Calculated properties

the La3N2S(11-20) surface [#164] (5.7 Å thick layer) was studied in PBEsol, where its surface energy equals 1.35 J/m2. Within r2SCAN, the HfN5Ti2Zr2(001) surface [#71] (15.6 Å thick layer) is found to have a surface energy of 2.77 J/m2. the S2SeSn6Te3(010) surface [#12] (19.3 Å thick layer) was studied in r2SCAN, where its surface energy equals 0.24 J/m2. the ordered In0.25Ga0.75(100) surface [#139] (8.1 Å thick layer) was studied in PET-OMat-S (machine-learned potential), where its surface energy equals 0.42 J/m2. Within BEEF-vdW, the Mo8NbW3(010) surface [#65] (4.7 Å thick layer) (remark: doubtful: it includes the strain energy of another functional's geometry) is found to have a surface energy of 3.69 J/m2. Within PBEsol, the (001) surface of ZrRh8Sb2 [Immm] (6.1 Å film) is found to have a surface energy of 1.96 J/m2. the In5NiRh4(110) surface [#123] (4.4 Å thick layer) was studied in SevenNet-l3i5 (machine-learned potential), where its surface energy equals 0.97 J/m2. Within LDA, the Hf2N2O(010) surface [#11] (6.8 Å thick layer) (remark: doubtful: it includes the strain energy of another functional's geometry) is found to have a surface energy of 1.89 J/m2. Within PBEsol, the Au2Sc2Zn3(100) surface [#12] (13.2 Å thick layer) is found to have a surface energy of 1.45 J/m2. Within r2SCAN+D3(BJ)-ATM+SOC, the Ir5Rh4(001) surface [#71] (17.1 Å thick layer) (remark: doubtful: it includes the strain energy of another functional's geometry) is found to have a surface energy of 3.29 J/m2. the Ga6Sr(101) surface [#125] (4.8 Å thick layer) was studied in r2SCAN (remark: doubtful: the cells may differ in a second way, such as a distortion that only some of them made, so their differences needn't come from the stated change), where its surface energy equals 0.66 J/m2. the InPt3(0001) surface [#194] (9.2 Å thick layer) was studied in PET-OMAD-S (machine-learned potential), where its surface energy equals 1.35 J/m2.